Calculated properties

Compound, Symmetry, System, Method, Remark, Result
Mo(110) (clean surface), -, "N atom (bonded to H, and to 3 Mo of the surface) of intact adsorbed NH, adsorbed at an areal density of 0.89/nm²", PBEsol ΔSCF on r2SCAN+rVV10 geometries, -, "N 1s binding energy (referenced to the Fermi level, calibrated to one measured line) 397.48 eV"
a 2-atom Sn cluster on monolayer 1T-SnS2, -, "lowest form found, unreacted with the surface", r2SCAN+rVV10, this method missed its lab check, energy gain per atom on clustering of isolated adatoms (positive if clustering is favorable) 0.08 eV; E_detach (one atom to an isolated adatom) 0.15 eV; Eb/n relative to isolated gas-phase atoms (positive = bound) 2.40 eV
Si monovacancy near the interface between SiO2 and Si(111), -, "4.7 Å into Si from interface 2, 4-fold Si-coordinated site", DFT-HSE06, one site in one model; one charge is only metastable; this method missed its lab check, "ε(-1/-2) − E_VBM, a-SiO2 4.98 eV; conduction band minimum of amorphous SiO2 minus the (-1/-2) charge transition level 2.49 eV"
monoclinic gallium(III) oxide, -, "Ge-Be pair (Ge_{Ga}–Be_{Ga}), C1-symmetric defect at the 4-fold Ga site, q = +1", HSE06 at r2SCAN's lattice, -, mean separation of the defect's beryllium atom from 2 neighbouring oxygen atoms 1.622 angstrom
zirconium disilicide, Cmcm, Ti interstitial, PBEsol on r2SCAN geometries, not checked against measurements, "dissolution energy of Ti, referenced to bulk Ti 1.78 eV"
Ge–Ge bond rupture on OH⁻ attack in aqueous medium (germanium represented by the cluster Ge(GeH3)(OH)2–GeH3), -, "1 explicit waters beyond the reactants, c(etchant) = 1 mol/L, associative", ωB97M-V/SMD//B3LYP-D4, this method missed its lab check; with so few waters the barrier may be far off; ωB97M-V's barriers for Ge and SiGe are far above those from measured etch rates, "largest free energy barrier at 25 °C measured from the reactants or any preceding minimum 57.2 kJ mol⁻¹; lg(k/s⁻¹) per bond from Eyring theory at 25 °C and c(etchant) = 1 mol/L 2.8; log k2 (Eyring, per bond, k2 in M⁻¹ s⁻¹, 25 °C, infinite dilution) 4.1"
an extra Ir atom in amorphous Y2O3, -, "charge +1, Fermi level at mid-gap, mean over cells' lowest sites", PBEsol on r2SCAN geometries, not checked against measurements; a learned potential made the glass; the glass settled further in some cells, E_sol (ref. bulk Ir) 1.68 eV; solution energy relative to a free Ir atom -6.70 eV
bare Ti(0001), -, "reaction CoCp(CO)2 → Co(C5H5)(CO)* + CO* (dissociative adsorption), 1.19 nm² cell", rev-vdW-DF2//r2SCAN+rVV10, "r2SCAN+rVV10 missed its lab check on barriers; its electronic state is in doubt; may bind too weakly, as it quenches the slab's magnetism in r2SCAN+rVV10; r2SCAN+rVV10's magnetism here may be an artefact", barrier height referenced to the adsorbed state 0.72 eV
bare Al(111), -, "ordered monolayer of the phosphonic acid C11H23O3P (R-PO(OH)2 → RPO3H* + ½ H2, R = undec-10-enyl), 3.63 molecules per nm², 1 per cell", r2SCAN+rVV10 on rev-vdW-DF2 geometries, not checked against measurements, substrate workfunction (WF) before SAM deposition 4.17 eV
wurtzite GaN, P63mc, "Mn on Ga's site next to Sc on Ga's site, charge -1, spin 5/2, about Cs symmetry, nucleus: Ga with 4 N at 1.91 to 1.97 Å, 3.17 Å from the atom with the most spin", DD-PBE0 on HSE06 geometries, -, ⁶⁹Ga quadrupole coupling constant -12.7 MHz; Voronoi atomic spin population ρ 0.008 electrons
H2* → 2 H* on silicon-terminated tetragonal WSi2(112) precovered with 8.0 chlorine atoms per square nanometre, -, surface cell area 1.24 nm², rev-vdW-DF2, "not checked against measurements; the surface itself rearranges; the layer rearranges into a lower form than its reference; the layer has a lower arrangement that the search missed; may include a further rebuilding of the surface; the products may have a lower form, or attract", ΔE_rxn (species adsorbed separately) 0.29 eV
Cu(111) (clean), -, "band of the bend of CH bonded to two C and Cu (mixed with the C-C stretch of CH bonded to two C and Cu; the 4th highest in wavenumber of 8 such; 2 modes per cell) at the reacting site after the step RuCp2 → Ru(C5H5)* + C5H5*, cell area 0.9 nm²", rev-vdW-DF2, such values missed their lab check in r2SCAN+rVV10; the product may have lower forms, intensity-weighted band center in the harmonic approximation 967 cm-1
"aqueous conversion of [Fe(C5H8NO4)(OH)(H2O)3]⁺ (octahedral, sextet, ligand bound by 1 amine N and 1 carboxyl O, protonated at carboxyl O) to [Fe(C5H8NO4)(OH)(H2O)3]⁺ (octahedral, sextet, ligand bound by 2 carboxyl O, protonated at amine N)", -, "ligand, in any protonation state: L-glutamate", r2SCAN-D4/SMD//B3LYP-D4 with no outer waters, not checked against measurements, ΔG° at 25 °C -8.7 kJ mol⁻¹
gas-phase abstraction Rh(EtCp)(cod) + H → Rh(cyclo[C(CHCH3)CHCHCHCH])(cod) + H2, -, "cod: 1,5-cyclooctadiene", transition-state theory with Eckart tunneling on PBE0-D3(BJ)//ωB97X-D3(BJ), not checked against measurements, common logarithm of the high-pressure limiting rate coefficient in cm³ molecule⁻¹ s⁻¹ at 100 °C -11.2; common logarithm of the high-pressure limiting rate coefficient in cm³ molecule⁻¹ s⁻¹ at 200 °C -11.0; common logarithm of the high-pressure limiting rate coefficient in cm³ molecule⁻¹ s⁻¹ at 300 °C -10.9; common logarithm of the high-pressure limiting rate coefficient in cm³ molecule⁻¹ s⁻¹ at 400 °C -10.8
wurtzite-structure AlN containing 8.33 at.% magnesium and 4.17 at.% vanadium relative to total cations, -, "no applied stress, one quasirandom Al42Mg4V2N48 supercell, lowest-energy route found for polarity inversion of 48 f.u., path unconstrained", r2SCAN+rVV10, not checked against measurements, energy barrier for polarization reversal 84.2 meV per formula unit
amorphous 1:2:1 indium-gallium-zinc oxide, -, "Ga atom (with a share of the trapped electrons; neighbours O at 1.88, 1.89 and 1.93 Å; nearest metal Zn at 2.51 Å; 1.76 Å from the defect) at an O vacancy (charge 0; the missing O was bonded to 2 In and 1 Ga; nearest metals Zn at 1.5 Å, Ga at 1.8 Å, In at 2.2 Å, In at 2.4 Å and In at 3.7 Å)", LAK on r2SCAN geometries, such values missed their lab check; a learned potential made the glass, ⁷¹Ga C_Q 16.5 MHz; ηQ 0.72